Calculated properties

vacancy-compensated Ge-doped Al0.67Sc0.33N in the layered hexagonal phase, kept flat, with 12.5% Ge and 4.17% vacancies per cation site, stress-free, one quasi-random Al24Sc16Ge6N48 cell by HSE06 on r2SCAN+rVV10 geometries (remark: not checked against measurements) → valence band offset relative to the wurtzite phase (anion-aligned) 0.23 eV, E_CBM − E_CBM(wurtzite), aligned at the anions -0.14 eV
B3-type ZnO with Mg at 25% cation-site occupancy, stress-free, one quasi-random Zn36Mg12O48 cell by HSE06 on r2SCAN+rVV10 geometries (remark: not checked against measurements) → valence band offset relative to the wurtzite phase (anion-aligned) -0.02 eV, E_CBM − E_CBM(wurtzite), aligned at the anions -0.10 eV
layered hexagonal (held flat) AlN with Ca on 8.33% of the cation sites and Hf on 8.33% of the cation sites, stress-free, one quasi-random Al40Ca4Hf4N48 cell by HSE06 on r2SCAN+rVV10 geometries (remark: not checked against measurements) → valence band offset relative to the wurtzite phase (anion-aligned) 0.66 eV, E_CBM − E_CBM(wurtzite), aligned at the anions 0.19 eV
B3-type Ga0.75Sc0.25N with La at 4.17% cation-site occupancy, stress-free, one quasi-random Ga34Sc12La2N48 cell by HSE06 on r2SCAN+rVV10 geometries (remark: not checked against measurements) → valence band offset relative to the wurtzite phase (anion-aligned) -0.01 eV, E_CBM − E_CBM(wurtzite), aligned at the anions -0.22 eV
B3-type Al0.75Sc0.25N with B at 2.08% cation-site occupancy, stress-free, one quasi-random Al35Sc12BN48 cell by HSE06 on r2SCAN+rVV10 geometries (remark: not checked against measurements) → valence band offset relative to the wurtzite phase (anion-aligned) -0.02 eV, E_CBM − E_CBM(wurtzite), aligned at the anions -0.74 eV
rock-salt GaN doped with 4.17 at.% B (cation basis), stress-free, one quasi-random Ga46B2N48 cell by HSE06 on r2SCAN+rVV10 geometries (remark: not checked against measurements) → valence band offset relative to the wurtzite phase (anion-aligned) 0.13 eV, E_CBM − E_CBM(wurtzite), aligned at the anions -0.98 eV
planar-constrained hexagonal h-Al0.67Sc0.33N with 2.08% of the cations replaced by Mg and 2.08% by Hf, stress-free, one quasi-random Al30Sc16HfMgN48 cell by HSE06 on r2SCAN+rVV10 geometries (remark: not checked against measurements) → valence band offset relative to the wurtzite phase (anion-aligned) 1.21 eV, E_CBM − E_CBM(wurtzite), aligned at the anions -0.61 eV
rock salt AlN with Ca on 8.33% of the cation sites and Ta on 4.17% of the cation sites, stress-free, one quasi-random Al42Ca4Ta2N48 cell by HSE06 on r2SCAN+rVV10 geometries (remark: not checked against measurements) → valence band offset relative to the wurtzite phase (anion-aligned) 0.26 eV, E_CBM − E_CBM(wurtzite), aligned at the anions -0.62 eV
Al0.83Sc0.17N, layered hexagonal, buckling suppressed by constraint, In dopant on 8.33% of cation sites, stress-free, one quasi-random Al36Sc8In4N48 cell by HSE06 on r2SCAN+rVV10 geometries (remark: not checked against measurements) → valence band offset relative to the wurtzite phase (anion-aligned) 1.16 eV, E_CBM − E_CBM(wurtzite), aligned at the anions 0.18 eV
AlN, layered hexagonal, buckling suppressed by constraint, Yb dopant on 8.33% of cation sites, stress-free, one quasi-random Al44Yb4N48 cell by HSE06 on r2SCAN+rVV10 geometries (remark: not checked against measurements; 4f levels left out) → valence band offset relative to the wurtzite phase (anion-aligned) 1.14 eV, E_CBM − E_CBM(wurtzite), aligned at the anions 0.21 eV
layered hexagonal (held flat) AlN with Mg on 12.5% of the cation sites and Zr on 12.5% of the cation sites, stress-free, one quasi-random Al36Mg6Zr6N48 cell by HSE06 on r2SCAN+rVV10 geometries (remark: not checked against measurements) → valence band offset relative to the wurtzite phase (anion-aligned) 0.45 eV, E_CBM − E_CBM(wurtzite), aligned at the anions 0.05 eV
cation-vacancy-compensated O-doped zinc blende Al0.67Sc0.33N (O on 6.25% of anion sites, vacancies on 2.08% of cation sites), stress-free, one quasi-random Al31Sc16N45O3 cell by HSE06 on r2SCAN+rVV10 geometries (remark: not checked against measurements) → valence band offset relative to the wurtzite phase (anion-aligned) 0.61 eV, E_CBM − E_CBM(wurtzite), aligned at the anions -0.71 eV